Within HSE06+D3, Bi<sub>3</sub>SbSeTe<sub>5</sub> [R3m, No. 160] ((0001) in-plane biaxial strain of +3%) is found to have an average volume per atom of 33.8 Å³ per atom.
Within r²SCAN-L, thortveitite-type In<sub>2</sub>Ge<sub>2</sub>O<sub>7</sub> ([001], [010] shear strain component = +4.5%) is found to have an electron effective mass of 0.25 m₀.
CaGaNO [Pca2<sub>1</sub>, No. 29] was studied in DFT-HSE06, where its calculated lowest direct bandgap equals 3.051 eV and its median optical transition energy equals 8.876 eV.
Within DFT-r2SCAN, CdAl<sub>2</sub>O<sub>4</sub> [Imma, No. 74] (+4.5% biaxial strain parallel to (001), zero out-of-plane strain) is found to have a calculated bandgap energy of 2.27 eV.
Mn6Fe3Co2Ni [Cc] was studied in MACE-MPA-0 (machine-learned potential), where its average volume per atom equals 10.7 Å³ per atom.
NbW<sub>2</sub>Mo<sub>4</sub> [C2/m, No. 12] (at 16 GPa) was studied in DFT-PBEsol, where its calculated bandgap energy equals 0.00 eV.
Within DFT-PBEsol, Y<sub>2</sub>GaAlN<sub>4</sub> [C2/m, No. 12] is found to have an average volume per atom of 11.5 Å³ per atom.
LaAu [Pnma, No. 62] was studied in DFT-PBEsol, where its calculated bandgap energy equals 0.00 eV.
Within DFT-PBEsol, Cd<sub>2</sub>SnSeTe<sub>2</sub> [Immm, No. 71] is found to have a heat of formation of -0.33 eV atom⁻¹.
Within DFT-PBEsol, Ru<sub>4</sub>CoNi<sub>3</sub> [Imm2, No. 44] is found to have a total magnetic moment per atom of 0.14 μ_B/atom.
Within AM05, PbCo2F6 [P-31m] is found to have a total magnetic moment per atom of 0.67 μ_B/atom.
Y<sub>2</sub>Mn<sub>5</sub>Rh<sub>3</sub> [Cmc2<sub>1</sub>, No. 36] was studied in DFT-PBE, where its a-axis lattice constant equals 4.129 Å, its b equals 24.07 Å and its length of lattice vector c equals 6.840 Å.
Ti3S4Te2 [P3m1] was studied in r²SCAN+D3(BJ), where its crystallographic density D<sub>x</sub> equals 4.485 g/cm3, its average nearest-neighbor distance ⟨d<sub>NN</sub>⟩ equals 2.492 Å, its a-axis lattice constant equals 3.513 Å, its length of lattice vector c equals 18.26 Å and its mean distance between the Ti site and its first-shell neighbors equals 2.416 Å.
Ga<sub>3</sub>B<sub>2</sub>As<sub>5</sub> [Imm2, No. 44] was studied in MS0 (remark: doubtful), where its electron effective mass equals 0.36 m₀.
SiNH6F [R3m] was studied in PBEsol+D3, where its electron effective mass equals 0.57 m₀.
RbLiH<sub>2</sub>Br<sub>2</sub>Cl<sub>2</sub> [C2, No. 5] (C2 chemical order, 67% hetero-pairs) was studied in DFT-HSE06, where its a-axis lattice constant equals 10.54 Å, its b equals 8.297 Å, its length of lattice vector c equals 5.911 Å, its crystallographic density D<sub>x</sub> equals 2.500 g/cm3 and its average nearest-neighbor distance ⟨d<sub>NN</sub>⟩ equals 1.932 Å.